First-principles data

## a shorted capacitor of polar (Pca21) Hf0.5Zr0.5O2 (001) between Ti-ended TiN(111) electrodes, 8 cation planes thick, ordered alloy, rock-salt TiN strained to fit the film, abrupt single-domain model, polarization counted from cubic fluorite, with 1/2 O added and 1/2 H added for each outermost cation at its top interface, polarized toward the top interface, at the interface that the polarization points toward
r2SCAN+rVV10 results
remark: not checked against measurements; the film reconstructed here
areal density of contacts from the film's Zr to the electrode's Ti: 11.4 per nm²
shortest length of contacts from the film's Zr to the electrode's Ti: 2.88 Å
mean length of contacts from the film's Zr to the electrode's Ti: 3.35 Å
areal density of contacts from the film's Hf to the electrode's Ti: 11.4 per nm²
shortest length of contacts from the film's Hf to the electrode's Ti: 3.00 Å
mean length of contacts from the film's Hf to the electrode's Ti: 3.24 Å